Calculated properties

| formula | system | method | remark | defect-induced band shift in cation layer 2 with respect to the Fermi level [eV] | defect-induced band shift in cation layer 3 with respect to the Fermi level [eV] | defect-induced band shift in cation layer 4 with respect to the Fermi level [eV] | defect-induced band shift in cation layer 5 with respect to the Fermi level [eV] | defect-induced band shift in cation layer 6 with respect to the Fermi level [eV] |
|---|---|---|---|---|---|---|---|---|
| a shorted capacitor of polar (Pca21) Hf0.5Zr0.5O2 (001) between Ta-ended TaN(111) electrodes | 8 cation planes thick, ordered alloy, rock-salt TaN strained to fit the film, abrupt single-domain model, polarization counted from cubic fluorite, polarized from bottom to top, with one O moved from the film's outermost layer into the electrode at the top interface, one per 79 Å², neutral cell, planes counted from the interface that the polarization points away from | r2SCAN+rVV10 | not checked against measurements; an electrode reconstructed; the defect may be spread over several sites | -0.06 | -0.11 | -0.16 | -0.20 | -0.25 |